HSE06 hybrid DFT gives Hf7ZrO16 (space group P1) a theoretical band gap of 5.91 eV.

HSE06 hybrid DFT predicts that Mo16S31 (space group R3m, No. 160) has a theoretical band gap of 1.05 eV.

r2SCAN meta-GGA predicts that Ni3GaTe2 (space group P63/mmc) has a theoretical band gap of 0.00 eV.

an optimally tuned hybrid predicts that ScHO (space group F-43m, No. 216) has a theoretical band gap of 5.27 eV.